First-principles data

- Ba1 Cu2 O3 (Fddd): r2SCAN+U magnetic moment per atom 0.00 Bohr magnetons per atom
- Br5 Gd1 Lu1 Ru1 Y2 (P1): r2SCAN calculated density 5.59 g/cm³, decomposition energy ΔEd (compound minus competing phases) 36 meV atom⁻¹, cohesive energy of the solid 4.52 eV atom⁻¹, density of states at the Fermi level 0.21 per eV per atom
- CTeO5 (P-1): r2SCAN+rVV10 mean atomic volume 12.3 Å³/atom
- YCu5S4 (C2/c): r2SCAN+rVV10 calculated density 5.35 g/cm³, decomposition energy ΔEd (compound minus competing phases) 30 meV atom⁻¹, cohesive energy of the solid 4.49 eV atom⁻¹